{"compound": "HfGe₂Si₃N₈", "space_group": "R3̄m, rhombohedral", "system": "point defect Nᵢ[0], 28-site supercell, all Δμ = 0 relative to the elemental phases", "method": "revTPSS", "remark": "doubtful: it includes the strain energy of another functional's geometry", "formation energy [eV]": 3.61}
{"compound": "(100)-oriented ScMo₅ surface", "space_group": "C2/m, monoclinic", "system": "19.1 Å thick layer", "method": "DFT-r2SCAN", "work function Φ [eV]": 3.93}
{"compound": "tetragonal scheelite BiVO₄", "method": "DFT-PBEsol", "Hill-averaged shear modulus GH [GPa]": 48.65, "VRH-averaged elastic modulus E [GPa]": 130.6, "c11 [GPa]": 209.0, "c12 [GPa]": 123.5, "c13 [GPa]": 100.7, "c33 [GPa]": 182.7}
{"compound": "Sc4NiCu2Ga", "space_group": "R-3m", "system": "neutral Ga vacancy, 32-atom cell, from the pure elements", "method": "MACE-MPA-0 (machine-learned potential)", "formation energy [eV]": 2.03}
{"compound": "(100)-oriented Pb₂CdSSe₂ surface", "space_group": "I4mm, tetragonal", "system": "8.4 Å thick layer", "method": "DFT-r2SCAN", "IP [eV]": 5.02}
{"compound": "(100)-oriented K2NiF4-type Ca₂SiO₄ surface", "system": "3.6 Å thick layer", "method": "SG4", "γ_surf [J m-2]": 0.99}
{"compound": "HfLi₃AuHg", "space_group": "P3m1, trigonal", "method": "MACE-MPA-0 (machine-learned potential)", "cell volume per atom [Å³ per atom]": 18.5}
{"compound": "Ga₂AlPSb₂", "space_group": "P1, triclinic", "system": "point defect As(Sb) (site 4 of 4), 1 in every 12 substituted", "method": "DFT-r2SCAN", "calculated largest Eg near the Fermi energy [eV]": 0.575, "calculated energy of the lowest unoccupied state relative to the highest occupied state [eV]": 0.575}
{"compound": "(100)-oriented NbCoAl surface", "space_group": "Pnma, orthorhombic", "system": "9.0 Å thick layer", "method": "r2SCAN+rVV10", "work function Φ [eV]": 4.31}
{"compound": "(112̄0)-oriented BaLaTe₂ surface", "space_group": "R3̄m, rhombohedral", "system": "11.6 Å thick layer", "method": "DFT-PBEsol", "work function Φ [eV]": 2.54}
{"compound": "B20 NiSi", "space_group": "P2₁3, cubic", "method": "PET-OMat-S (machine-learned potential)", "ΔEf [eV/atom]": -0.40, "experiment": "NiSi (Pnma): formation enthalpy = -86.1 kJ/mol (298 K)"}
{"compound": "Ba2Ir2BGe2", "space_group": "C2/m", "system": "neutral B-on-Ir antisite, 28-atom cell, from the pure elements", "method": "rev-vdW-DF2", "remark": "doubtful: it includes the strain energy of another functional's geometry", "formation energy [eV]": 1.96}